At the r²SCAN shifted to the HSE06 gap level, Ir₆Ba₇O₁₉ [No. 12] shows a linear absorption coefficient (direct transitions, 589 nm) of 35 per μm.
According to r2SCAN, La2Rh4AuGe3 [P-4m2] has an Au-site V_zz of 1.17 ×10²¹ V/m² and a (V_xx − V_yy)/V_zz at the Au site of 0.00.